Computed values

* P_Ni substitutional defect at the (110) twin boundary of MnP-type NiSi, segregant areal density 1.47 nm^-2: PBEsol (remark: not checked against measurements) ΔE_seg, most stable site, referenced to the like site in bulk NiSi (negative for binding) -0.57 eV